Simulation summary

Compound	Symmetry	Theory	Density of states at the Fermi energy [per eV per atom]
Mg3Pt2Ga3	Cmcm	DFT (r2SCAN)	0.35
LaPt2GaSi (lanthanum platinum gallium silicide)	P4/nmm	DFT (r2SCAN)	0.50
La5AgPb3 intermetallic	P63/mcm	DFT (r2SCAN)	0.49
Ba2CaIn2Bi4 intermetallic	C2/m	r2SCAN+rVV10	0.20
CaGaGe (calcium gallium germanide)	P63/mmc	DFT (r2SCAN)	0.24
NaLuPd6O8 (sodium lutetium palladium oxide)	Pm-3	DFT (r2SCAN)	0.14
FePS	P2/m	DFT (r2SCAN)	0.098
LaNiRhGaSb	P4/nmm	DFT (r2SCAN)	0.60
ZnTi4N3	P63/mmc	DFT (r2SCAN)	0.53
Ag7Zn intermetallic	Fm-3m	DFT (r2SCAN)	0.29
CoPt5 intermetallic	C2/m	DFT (r2SCAN)	1.01
Y2ScRu3 intermetallic	Cmmm	DFT (r2SCAN)	0.68
YCu2Al5 intermetallic	Immm	DFT (r2SCAN)	0.27
VMo2CoP4 (vanadium molybdenum cobalt phosphide)	P-3m1	DFT (r2SCAN)	0.44
Sr2Mg4Zn3Al intermetallic	P-4m2	DFT (r2SCAN)	0.56
In3Sn	C2/m	DFT (r2SCAN)	0.45